First-principles data

[LDA] Y₄SiPTe₂ (P2/m, No. 10), neutral vacant Te site (site 1 of 2), periodic cell with 32 atoms: near-Fermi-level density of states (DOS, window half-width ≈ 0.4 eV) = 0.381 states/eV per atom
[r²SCAN] Ti₂Rh (Cmcm, No. 63), neutral vacant Rh site, periodic cell with 36 atoms: near-Fermi-level density of states (DOS, window half-width ≈ 0.4 eV) = 0.848 states/eV per atom
[HSEsol] Eu₂Ti₂O₅ (P4/mmm, No. 123): near-Fermi-level density of states (DOS, window half-width ≈ 0.4 eV) = 0.176 states/eV per atom, spin polarization near E_F = 29.09 %, max. atomic spin moment m_s = 6.907 μB
[HSEsol] Pt₃TeS₃Se₂ (P3m1, No. 156), P dopant on a S site (site 1 of 3), substitution level 1/12: near-Fermi-level density of states (DOS, window half-width ≈ 0.4 eV) = 0.097 states/eV per atom
[r²SCAN] Zn₂AlTe₄ (P4̄2m, No. 111): near-Fermi-level density of states (DOS, window half-width ≈ 0.4 eV) = 0.545 states/eV per atom
[r2SCAN+D3(BJ)] RuI3 (P-31m): near-Fermi-level density of states (DOS, window half-width ≈ 0.4 eV) = 0.856 states/eV per atom, spin polarization near E_F = -51.82 %, max. atomic spin moment m_s = 0.638 μB
[GGA-PBEsol] Hf₅Se₇Te₃ (P3m1, No. 156), Sn dopant on a Hf site (site 5 of 5), substitution level 1/15: near-Fermi-level density of states (DOS, window half-width ≈ 0.4 eV) = 0.245 states/eV per atom
[SCAN] YMn₂Ge₂ (I4/mmm, No. 139): near-Fermi-level density of states (DOS, window half-width ≈ 0.4 eV) = 0.535 states/eV per atom, spin polarization near E_F = -43.88 %, max. atomic spin moment m_s = 3.732 μB [expt.: ordered moment = 2.95 μB (for Mn)]
[GGA-PBEsol] Ba₈RhAu₄ (R3̄m, No. 166): near-Fermi-level density of states (DOS, window half-width ≈ 0.4 eV) = 0.710 states/eV per atom
[vdW-DF-cx] SrYPt₂P₂ (P3̄m1, No. 164), neutral interstitial B atom, periodic cell with 24 atoms: near-Fermi-level density of states (DOS, window half-width ≈ 0.4 eV) = 0.346 states/eV per atom
[r²SCAN] NiHfP2 (P4/nmm), Al substituting for Ni, 1 in 8: near-Fermi-level density of states (DOS, window half-width ≈ 0.4 eV) = 0.297 states/eV per atom
[r²SCAN] Cr₂Ti₃Hf₂N₇ (R3m, No. 160), C dopant on a N site (site 2 of 7), x_C = 4.76%: near-Fermi-level density of states (DOS, window half-width ≈ 0.4 eV) = 0.287 states/eV per atom, spin polarization near E_F = -22.25 %, total magnetic moment per cell = 13.51 μB, max. atomic spin moment m_s = 2.525 μB
[r²SCAN] Cs2MoBr6 (Fm-3m): near-Fermi-level density of states (DOS, window half-width ≈ 0.4 eV) = 0.430 states/eV per atom, spin polarization near E_F = 99.87 %, max. atomic spin moment m_s = 1.706 μB
[AM05] neptunium diarsenide (P4/nmm, No. 129): near-Fermi-level density of states (DOS, window half-width ≈ 0.4 eV) = 1.974 states/eV per atom, spin polarization near E_F = 79.55 %, max. atomic spin moment m_s = 2.940 μB [expt.: ordered moment = 1.45 μB (single crystal, for Np, ferromagnetic phase below 18 K, moments along c, neutron diffraction)]
[N12] SrCa₈Mg₄ (C2/m, No. 12), Ta dopant on a Ca site (14-fold site), substitution level 1/16: near-Fermi-level density of states (DOS, window half-width ≈ 0.4 eV) = 1.158 states/eV per atom
[HISS] CaPd₂GeSi (P4/nmm, No. 129): near-Fermi-level density of states (DOS, window half-width ≈ 0.4 eV) = 0.353 states/eV per atom
[SOGGA] Pd₇SnSb₂ (Fmmm, No. 69), Ge dopant on a Sb site, substitution level 1/6: near-Fermi-level density of states (DOS, window half-width ≈ 0.4 eV) = 0.345 states/eV per atom
[N12] Sn₂SSe₂Te (Imm2, No. 44): near-Fermi-level density of states (DOS, window half-width ≈ 0.4 eV) = 0.211 states/eV per atom
[vdW-DF2] MoPtNi₂ (Pnma, No. 62): near-Fermi-level density of states (DOS, window half-width ≈ 0.4 eV) = 0.816 states/eV per atom
[HISS] Fe₂₆Ir (Fm3̄m, No. 225): near-Fermi-level density of states (DOS, window half-width ≈ 0.4 eV) = 0.425 states/eV per atom, spin polarization near E_F = -62.76 %, max. atomic spin moment m_s = 3.051 μB
[HSE] CoTi2Si2 (P4/mbm), neutral Co-on-Si antisite, 30-atom cell: near-Fermi-level density of states (DOS, window half-width ≈ 0.4 eV) = 0.320 states/eV per atom
[r²SCAN] Zr₃Ti₃Au₂ (Pmm2, No. 25), neutral vacant Zr site (site 2 of 2), periodic cell with 32 atoms: near-Fermi-level density of states (DOS, window half-width ≈ 0.4 eV) = 1.019 states/eV per atom
[r²SCAN] ThPtAl (P31m, No. 157): near-Fermi-level density of states (DOS, window half-width ≈ 0.4 eV) = 0.450 states/eV per atom
[SG4] Ca2La4As3N2 (I4/mmm), neutral As vacancy (8-fold site), 33-atom cell: near-Fermi-level density of states (DOS, window half-width ≈ 0.4 eV) = 0.300 states/eV per atom